DFT results

According to r²SCAN, Sb-doped Si<sub>3</sub>Ge (P-4m2, 1.5×10²¹ cm⁻³, 4.17% of Si sites substituted) (ordered alloy, periodic array of neutral dopants, site beside 2 Si and 2 Ge, at the undoped r2SCAN lattice, site symmetry mm2, no spin-orbit coupling) (remark: not checked against measurements; another form is close in energy, and other methods may prefer it) has a band velocity relative to the undoped band's (corrected for the array's band folding, at the Fermi surface) of 0.99, a spectral weight kept by the unfolded band (at the Fermi surface) of 96 %, a share of the band on Sb (at the Fermi surface) of 8.2 % and a share of the band on the replaced atom before doping (at the Fermi surface) of 3.0 %.
At the dielectric-dependent r2SCAN hybrid on r2SCAN geometries level, interstitial Zn at the core of the 90° Shockley partial dislocation with As core atoms in AsGa (F-43m, #216) (Burgers vector 1/6⟨112⟩, line along ⟨110⟩, glide plane (111), core structure: glide set, with the double-period reconstruction, one defect per 16.0 Å of line) (remark: the same calculation in r2SCAN missed its lab check in Si; the core shifts or is rebuilt, so it depends on the defects' spacing; includes the potential of a charged line, which depends on the cell) shows a binding energy to the dislocation (positive if they attract, Fermi level at mid-gap, charge -2 at the core and +2 in the bulk) of 2.33 eV.
At the r²SCAN level, an O atom (bonded to 1 Ga and 2 Zn at 1.77 to 1.96 Å) in underdense amorphous InGaZnO<sub>4</sub> of density 4.75 g/cm³ (defect-free, quenched sample 7) (remark: such values missed their lab check; a learned potential made the glass) shows a quadrupole coupling C_Q of ¹⁷O of -4.43 MHz and a field-gradient asymmetry η of 0.82.
According to HSE06, Re on Si's site in α-Si3N4 (P31c) (on the 6c site with 4 N neighbours at a mean 1.74 Å) has a distance from the Re atom to its nearest neighbour, N (charge -1) of 1.90 Å, a displacement of the Re atom from the lattice site (charge -1) of 0.42 Å, a distance from the Re atom to its nearest neighbour, N (charge -3) of 2.03 Å, a displacement of the Re atom from the lattice site (charge -3) of 0.49 Å, a distance from the Re atom to its nearest neighbour, N (charge -4) of 2.02 Å and a displacement of the Re atom from the lattice site (charge -4) of 0.65 Å.
According to transition-state theory with Eckart tunneling on PW6B95-D3(BJ)//ωB97X-D3(BJ), the gas-phase abstraction Ru(cymene)(chd) + H → Ru(cyclo[C(CH(CH3)2)CHCHC(CH2)CHCH])(chd) + H2 (chd: 1,3-cyclohexadiene, cymene: p-cymene) (remark: not checked against measurements) has a log10 of the rate constant in cm³ molecule⁻¹ s⁻¹ (100 °C, high-pressure limit) of -12.8, a log10 of the rate constant in cm³ molecule⁻¹ s⁻¹ (200 °C, high-pressure limit) of -12.5, a log10 of the rate constant in cm³ molecule⁻¹ s⁻¹ (300 °C, high-pressure limit) of -12.2 and a log10 of the rate constant in cm³ molecule⁻¹ s⁻¹ (400 °C, high-pressure limit) of -12.0.
According to rev-vdW-DF2, Mo(111) with adsorbed NH<sub>2</sub> has a net Bader charge on the adsorbate of -0.52 e, a work function change on adsorption (one adsorbate per 1.2 nm²) of -0.27 eV and a highest harmonic wavenumber of the adsorbate of 3417 cm-1.
At the r2SCAN+rVV10 level, a rutile TiO<sub>2</sub>/SnO<sub>2</sub> (001) superlattice (7 and 1 cation planes in turn, stress-free, space group Pmna, the ideal rutile cell's axes a ≤ b) (remark: this method missed its lab check; undoped rutile TiO2 comes out much too soft) shows a soft-mode frequency along a of 56 cm-1, a soft-mode frequency along b of 56 cm-1, a soft-mode frequency along c of 82 cm-1, a soft-mode share of the ionic permittivity along a of 0.29, a soft-mode share of the ionic permittivity along b of 0.29 and a soft-mode share of the ionic permittivity along c of 0.67.
According to TASK on r2SCAN geometries, Be-doped InP (F-43m, 6.25% of In sites substituted, 1.2×10²¹ cm⁻³) (periodic array of neutral dopants, at the undoped r2SCAN+rVV10 lattice, no spin-orbit coupling) (remark: not checked against measurements) has a shift of the valence band edge on doping (aligned at the host's cores) of 0.072 eV, a spectral weight kept by the valence band edge of 96 %, a share of the valence band edge on Be of 0.7 %, a shift of the conduction band edge on doping (aligned at the host's cores) of 0.076 eV, a spectral weight kept by the conduction band edge of 99 % and a share of the conduction band edge on Be of 1.3 %.
At the PBE0-D3(BJ)//ωB97X-D3(BJ) level, gaseous CF3CH=CHCF3 (name: (E)-1,1,1,4,4,4-hexafluoro-2-butene) (remark: this method's mean absolute error is over its lab check's limit) shows an adiabatic electron affinity of 0.58 eV.
At the r2SCAN+rVV10 level, a lone hafnium (Hf) atom on free-standing monolayer h-BN with a six-atom vacancy (one ring) singly H-terminated at each of 6 rim atoms (where it lands) (remark: this method missed its lab check) shows a distance from the sheet's mid-plane of 1.38 Å.
At the RPBE on rescaled rev-vdW-DF2 geometries level, inward H diffusion at Rh(111) (the most weakly bound atom of an adsorbed layer of 14.2 H atoms/nm² (8 per cell), with the others left on the surface, from its most stable site on the surface to that up to 2.15 Å deep) (remark: not checked against measurements) shows an overall barrier (without zero-point energy) of 0.73 eV.
At the r2SCAN-D4//ωB97X-D3(BJ) level, the Al(PH3) + Cl⁻ channel of DEA to gaseous AlCl(PH3) (remark: not checked against measurements) shows a thermochemical threshold energy at 0 K of 1.24 eV.